DFT results

YCoSn intermetallic (space group Pnma), aluminum atom occupying a cobalt lattice site, site fraction 1/8; DFT-PBEsol; ΔE_sub 0.00 eV
Ag2AsS3 (space group Cm), Te substituting for S (next to 2 Ag and 2 As), 1 in 15; vdW-DF-cx (remark: doubtful: it includes the strain energy of another functional's geometry); ΔE_sub 0.61 eV
In₃Se₂S₂ (space group R3m), nitrogen atom occupying a sulfur lattice site (site 1 of 2), site fraction 1/8; SG4 (remark: doubtful: it includes the strain energy of another functional's geometry); ΔE_sub 1.26 eV
rhenium molybdenum oxide Re₃MoO₁₂ (space group Pmmm), tantalum atom occupying a rhenium lattice site (site 1 of 2), site fraction 1/6; SCAN (remark: doubtful: it includes the strain energy of another functional's geometry); ΔE_sub -4.50 eV
magnesium palladium phosphide Mg₂Pd₅P₂ (space group P4/mmm), gold atom occupying a palladium lattice site (14-fold site), site fraction 1/20; DFT-r2SCAN; ΔE_sub 0.27 eV
bcc Au, substitutional cobalt impurity, site fraction 1/32; DFT-PBEsol; ΔE_sub 1.02 eV
barium gallium silicide Ba₃Ga₂Si₄ (space group C2/m), tin atom occupying a gallium lattice site, site fraction 1/6; r²SCAN+rVV10; ΔE_sub 0.50 eV
Al₄NP₃ (space group R3m), silicon atom occupying a phosphorus lattice site (site 3 of 3), site fraction 1/12; DFT (LDA) (remark: doubtful: it includes the strain energy of another functional's geometry); ΔE_sub 2.47 eV
MgLa2ZrO6 (space group P21/c), Sc substituting for Zr, 1 in 4; DFT-r2SCAN; ΔE_sub 2.70 eV
Rh3BSn (space group I4/mcm), Sb substituting for Sn, 1 in 6; optB88-vdW (remark: doubtful: it includes the strain energy of another functional's geometry); ΔE_sub 0.52 eV
calcium rhodium germanide CaRh₂Ge₂ (space group I4/mmm), sodium atom occupying a calcium lattice site, site fraction 1/5; DFT-r2SCAN; ΔE_sub 1.56 eV
Rh₂Pd intermetallic (space group P-3m1), zinc atom occupying a palladium lattice site, site fraction 1/9; DFT-HSE06; ΔE_sub -1.54 eV
HfS3 (space group P21/m), C substituting for S (site 2 of 3), 1 in 24; DFT-HSE06 (remark: doubtful: it includes the strain energy of another functional's geometry); ΔE_sub 4.11 eV
SiO₂ (space group Ama2), sulfur atom occupying an oxygen lattice site (site 1 of 3), site fraction 1/32; DFT-r2SCAN; ΔE_sub 3.73 eV
Pd₆NiAu₂Sn₆ intermetallic (space group P3m1), indium atom occupying a tin lattice site (site 4 of 6), site fraction 1/18; DFT (LDA) (remark: doubtful: it includes the strain energy of another functional's geometry); ΔE_sub -0.09 eV
titanium nickel silicide TiNi₃Si₈ (space group R-3m), palladium atom occupying a nickel lattice site (site 2 of 2), site fraction 1/12; MS0 (remark: doubtful: it includes the strain energy of another functional's geometry); ΔE_sub 0.48 eV